SCAN+rVV10 gives Cu3Au-type Mn₃Ge a cell volume per atom of 13.0 A^3/atom.
SevenNet-l3i5 (machine-learned potential) predicts that PdIn (space group Pm3̄m) has a cell volume per atom of 18.1 A^3/atom.